Computed values

When rhombohedral Ba₂Sr₂Mg₃ (space group R3̄m, no. 166) is calculated with r²SCAN, the ρλ figure of merit along the worst transport axis is 57.4 ×10⁻¹⁶ Ω m².
We ran r²SCAN on the 197Au Mössbauer spectrum of BaAu6Ga (space group R-3m) and found that its Au quadrupole splitting is -1.67 mm/s, its main component Vzz of the EFG tensor at Au is -15.6 ×10²¹ V/m² and its asymmetry parameter of the electric field gradient at Au is 0.25.
We ran r²SCAN on trigonal BiIr₂O₆ (space group P3̄1m, no. 162) and found that its main component Vzz of the EFG tensor at Ir is 6.69 ×10²¹ V/m² and its asymmetry parameter of the electric field gradient at Ir is 0.00.
We ran r²SCAN + SOC on hole-type charge carriers in magnetoplumbite-type SrGa₁₂O₁₉ and found that its thermopower S with 1e+18 carriers/cm³ at 600 K is 728 μV/K, its thermopower S with 1e+19 carriers/cm³ at 600 K is 530 μV/K, its thermopower S with 1e+20 carriers/cm³ at 600 K is 334 μV/K and its thermopower S with 1e+21 carriers/cm³ at 600 K is 155 μV/K.
We ran r²SCAN+rVV10 on a 1T-TaSe₂ contact to 1L phosphorene and found that its vacuum level (VL) shift due to the added sheet is -0.044 eV.
We ran r²SCAN shifted to the HSE06 gap on rhombohedral ZnGaF₆ (space group R3̄, no. 148) and found that its direct optical absorption coefficient α at λ = 589 nm is 30 per μm.
We ran r²SCAN+rVV10 and r²SCAN on tetragonal CuCd₂GaSe₄ (space group I4̄2m, no. 121) and found that its polaron mass for holes is 1.0 m0.
When orthorhombic RbTh₂Se₆ (space group Immm, no. 71) is calculated with r²SCAN+rVV10, the T_vis of a 10 nm film is 71 %.
When CaYIr2Al (space group Imm2) is calculated with r²SCAN, the main component Vzz of the EFG tensor at Ir is -41.1 ×10²¹ V/m², the asymmetry parameter of the electric field gradient at Ir is 0.35, the absolute value of the nuclear quadrupole coupling constant of iridium is 811 MHz and the highest NQR transition frequency for Ir is 414 MHz.
When tetragonal CuIn₂PSe₂ (space group I4̄m2, no. 119) is calculated with r²SCAN+rVV10, the Cu RMS displacement per axis at 0 K is 0.055 angstrom, the In RMS displacement per axis at 0 K is 0.042 angstrom, the P RMS displacement per axis at 0 K is 0.051 angstrom and the Se RMS displacement per axis at 0 K is 0.044 angstrom.
We ran r²SCAN + SOC on hole-type charge carriers in monoclinic Ba₃Cd₂Sb₄ (space group C2/m, no. 12) (remark: The undoped crystal's own electrons and holes change the coefficient by 10 μV/K or more up to 10²⁰ per cm³ at 300 K, up to 10²⁰ at 600 K and up to 10²¹ at 900 K, and the second set's often at heavier doping and lower temperature too. Those values, of which some even have their sign reversed, hang on the overlap, and on giving electrons and holes the same relaxation time. r2SCAN can close a real gap. HSE06 gives these bands no gap) and found that its thermopower S with 1e+18 carriers/cm³ at 600 K is -8 μV/K, its thermopower S with 1e+19 carriers/cm³ at 600 K is -6 μV/K and its thermopower S with 1e+20 carriers/cm³ at 600 K is 9 μV/K.
We ran r²SCAN on monoclinic LaCoIr (space group C2/m, no. 12) and found that its maximum spin-wave velocity is 75 km/s and its magnon velocity (minimum) is 61 km/s.
When iridium-193 Mössbauer spectra of rhombohedral Ba₂NiIrGa₆ (space group R3̄m, no. 166) is calculated with r²SCAN, the Ir quadrupole splitting is 0.32 mm/s, the main component Vzz of the EFG tensor at Ir is 2.08 ×10²¹ V/m² and the asymmetry parameter of the electric field gradient at Ir is 0.00.
We ran r²SCAN on the 197Au Mössbauer spectrum of CaPd2Au3 (space group P6/mmm) and found that its Au quadrupole splitting is 2.79 mm/s, its main component Vzz of the EFG tensor at Au is 22.8 ×10²¹ V/m² and its asymmetry parameter of the electric field gradient at Au is 0.99.
We ran r²SCAN with HSE06 band edges on a native tin interstitial in orthorhombic Ca₂SnO₄ (space group Pbam, no. 55) (under the most favorable growth conditions for the defect) (remark: further charges may be stable) and found that its formation energy at the VBM for charge state +2 is -0.64 eV.
We ran r²SCAN on SrMnGe (space group P4/nmm) and found that its antiferromagnetic-to-paramagnetic transition temperature is 281 K, its magnetic transition temperature (MFA) is 740 K, its width of the magnon spectrum is 86 meV, its maximum spin-wave velocity is 24 km/s and its magnon velocity (minimum) is 14 km/s.
We ran HSE06 + SOC on conduction-band electrons in rhombohedral YInSe₂ (space group R3̄m, no. 166) and found that its peak relaxation-time-normalized power factor at 300 K is 31 ×10¹⁰ W/(m K² s), its peak relaxation-time-normalized power factor at 600 K is 78 ×10¹⁰ W/(m K² s) and its peak relaxation-time-normalized power factor at 900 K is 120 ×10¹⁰ W/(m K² s).
We ran r²SCAN with HSE06 band edges on a molybdenum-on-hafnium substitution in ferroelectric orthorhombic HfO₂ (under the most favorable growth conditions for the defect) and found that its formation energy (EF = Eg/2) is 0.83 eV.
We ran r²SCAN on orthorhombic La₂Zn₃Ge (space group Pmm2, no. 25) and found that its main component Vzz of the EFG tensor at Ge is -5.39 ×10²¹ V/m², its asymmetry parameter of the electric field gradient at Ge is 0.00, its absolute value of the nuclear quadrupole coupling constant of germanium is 25.6 MHz and its highest NQR transition frequency for Ge is 4.26 MHz.
We ran r²SCAN+rVV10 shifted to the HSE06 gap on Na3Ce2NpSe6 (space group C2/m) and found that its refractive index at 589 nm normal to the ab plane is 2.27, its refractive index for 589 nm light polarised parallel to the a-axis is 2.58 and its refractive index along the b axis at 589 nm is 2.59.
We ran r²SCAN+rVV10 on HgBiAs (space group P3m1) and found that its main component Vzz of the EFG tensor at As is -0.12 ×10²¹ V/m², its absolute value of the nuclear quadrupole coupling constant of arsenic is 0.924 MHz and its highest NQR transition frequency for As is 0.462 MHz.
When trigonal BaBi(PO₄)₂ (space group P3̄, no. 147) is calculated with r²SCAN shifted to the HSE06 gap, the theoretical blueshift of the absorption onset from the bandgap is 0.08 eV, the direct absorption onset at α = 10 μm⁻¹ is 1.13 eV, the direct optical absorption coefficient α at λ = 589 nm is 35 per μm and the ideal PCE at 0.5 μm absorber thickness (direct transitions only) is 17.7 %.
When tetragonal Cs₃SiF₇ (space group P4/mbm, no. 127) is calculated with r²SCAN, the dimensionless Fröhlich hole–phonon coupling constant is 19.7.
We ran G0W0 from PBE on La2MgTiO6 (space group P21/c) (on the r2SCAN structure) and found that its theoretical Eg (direct) is 5.21 eV.
When orthorhombic PbAl₂O₄ (space group Ama2, no. 40) is calculated with r²SCAN, the r.m.s. amplitude of vibration of lead parallel to the a axis at 298 K is 0.107 angstrom, the √⟨u_b²⟩ of Pb at 298 K is 0.086 angstrom, the rms vibrational amplitude of lead in the c direction at 298 K is 0.098 angstrom, the r.m.s. amplitude of vibration of aluminum parallel to the a axis at 298 K is 0.079 angstrom, the √⟨u_b²⟩ of Al at 298 K is 0.077 angstrom and the rms vibrational amplitude of aluminum in the c direction at 298 K is 0.072 angstrom.
When triclinic C₁₆H₂₁ClNRu (space group P1̄, no. 2) is calculated with r²SCAN+rVV10 shifted to the HSE06 gap, the direct optical absorption coefficient α at λ = 589 nm is 4.2 per μm.
We ran r²SCAN+rVV10 on C14H16CoO9 (space group P-1) and found that its theoretical band gap is 1.49 eV.
We ran r²SCAN + SOC on conduction-band electrons in orthorhombic BaIn₂Se₂S₂ (space group Cccm, no. 66) and found that its peak relaxation-time-normalized power factor at 900 K is 39 ×10¹⁰ W/(m K² s).
When gold-197 Mössbauer spectra of monoclinic HgAuAsS₃ (space group Cc, no. 9) is calculated with r²SCAN+rVV10, the Au quadrupole splitting is -4.35 mm/s, the main component Vzz of the EFG tensor at Au is -39.7 ×10²¹ V/m² and the asymmetry parameter of the electric field gradient at Au is 0.45.
We ran r²SCAN on B20 RhGe (space group P2₁3, no. 198) and found that its lowest-energy plasmon is 20.00 eV.
We ran r²SCAN on gold-197 Mössbauer spectra of monoclinic Sr₈PdAu₂ (space group C2/m, no. 12) and found that its Au quadrupole splitting is -1.26 mm/s, its main component Vzz of the EFG tensor at Au is -11.6 ×10²¹ V/m² and its asymmetry parameter of the electric field gradient at Au is 0.34.
We ran r²SCAN + SOC on VMnRu2 (space group P4/mmm) and found that its magnetocrystalline anisotropy energy per unit volume is -0.39 MJ/m³ and its MCA energy is -0.13 meV per magnetic atom.